{"formula": "the gas-phase dissociative electron attachment e⁻ + GaMe(NH2)2 → Ga(NH2)2 + CH3⁻", "xc": "PBE0-D3(BJ)//ωB97X-D3(BJ)", "remark": "not checked against measurements", "thermochemical threshold energy at 0 K [eV]": 3.33}